The (1 0 0) surface of Cu4 Pt3 (C2/m) (t_film = 5.2 Å) was studied in hybrid DFT (HSE06), where its N(E) within ~0.2 eV of E_F equals 0.345 states/eV per atom.

La3AlGa4SnO14 (P3) was studied in EV93, where its orientationally averaged effective hole mass (harmonic average) equals 3.572 m_e.

Within r²SCAN+SOC, Cu1 Rh1 Si2 Zr1 (I-4m2) is found to have a volume per atom of 14.7 Å^3/atom.

Within DFT-PBEsol, the (1 1 0) surface of Fe2 Ga1 Mn1 (Fm-3m) (t_film = 4.0 Å) (remark: not the ground state; doubtful: the run may have ended in a false, metastable or unconverged electronic or spin state) is found to have a N(E) within ~0.2 eV of E_F of 1.389 states/eV per atom, a spin polarization around the Fermi energy of 11.51 % and a largest local magnetic moment (spin contribution) of 1.604 μB.

The (11-20) surface of Co1 Cu2 Ni1 (R3m) (t_film = 3.7 Å) was studied in PBEsol+DMFT, where its calculated electronic band gap equals 0.00 eV.

Within PET-OMAD-S (machine-learned potential), Cu1 Ge2 P3 (Cc) is found to have an E_form of -0.11 eV/atom.

Within rMS-RPBEl, Ba2 O6 Ru1 Ta1 (Cmmm) is found to have a N(E) within ~0.4 eV of E_F of 0.203 states/eV per atom, a spin polarization around the Fermi energy of -19.19 % and a largest local magnetic moment (spin contribution) of 0.721 μB.

The (010) surface of TlMnCl3 (Pnma) (5.6 Å film) was studied in hybrid DFT (HSE06), where its largest local magnetic moment (spin contribution) equals 4.462 μB.

The neutral strontium self-interstitial in P6 Pd5 Pt1 Sr4 (Immm) (32-atom supercell) was studied in DFT-PBEsol, where its N(E) within ~0.4 eV of E_F equals 0.350 states/eV per atom.

A vanadium atom occupying a manganese lattice site in manganese aluminum (Pm-3m) (on 1 of 16 sublattice sites) was studied in DFT (r2SCAN), where its N(E) within ~0.4 eV of E_F equals 0.505 states/eV per atom, its spin polarization around the Fermi energy equals -36.29 %, its net μ_spin per cell equals 51.38 μB and its largest local magnetic moment (spin contribution) equals 3.476 μB.

Within DFT-PBEsol, a sulfur atom occupying a carbon lattice site (next to 6 W) in C2 N3 Ti2 W3 (P3m1) (on 1 of 8 sublattice sites) is found to have a N(E) within ~0.4 eV of E_F of 0.449 states/eV per atom, a net μ_spin per cell of 0.000 μB and a largest local magnetic moment (spin contribution) of 0.000 μB.

Cu3 In2 Pd4 (C2/m) was studied in PET-MAD-S 1.6 (machine-learned potential), where its E_form equals -0.34 eV/atom.